Sr3Nb2TiO9 (P-3m1) | WC (remark: doubtful: it includes the strain energy of another functional's geometry) | formation energy per atom -3.07 eV per atom
ordered Sn0.25Ge0.125Si0.625 (P3m1) | SevenNet-l3i5 (machine-learned potential) | formation energy per atom 0.15 eV per atom
MnSe2 (Pa-3) | DFT (LDA) | formation energy per atom -0.37 eV per atom
MgTiSe3 (P4mm) | rev-vdW-DF2 | formation energy per atom -0.82 eV per atom
PtNiGeSi (Pm) | DFT-PBE | formation energy per atom -0.48 eV per atom
ordered Hf0.5Zr0.5S2 (Pmmn) | DFT-PBE | formation energy per atom -1.40 eV per atom
KCaBi (P4/nmm) | DFT (LDA) | formation energy per atom -0.79 eV per atom
Fe5Pt3 (Im-3m) | MACE-MPA-0 (machine-learned potential) | formation energy per atom -0.10 eV per atom